DFT results

| compound | system | method | result |
|---|---|---|---|
| a 5-atom Mn cluster on hydroxylated monoclinic HfO2(-111), with 2.3 terminal OH and 2.3 bridging OH per nm² | lowest flat-lying form | r2SCAN+rVV10 | shortest Mn-Mn distance within the cluster 2.49 Å; shortest distance to a surface O atom 2.04 Å; net Bader charge on the cluster 1.35 e; net Hirshfeld spin moment on the cluster 4.9 μB; adhesion energy against the free cluster frozen in this shape (positive if bound) 5.12 eV |
| a 3-atom Mn cluster on Ru(0001), with a full layer of H in fcc hollows | lowest heaped or upright form | r2SCAN+rVV10 | shortest Mn-Mn distance within the cluster 2.60 Å; shortest distance to a surface H atom 1.92 Å; net Bader charge on the cluster 1.35 e; net Hirshfeld spin moment on the cluster 4.6 μB; adhesion energy against the free cluster frozen in this shape (positive if bound) 5.42 eV |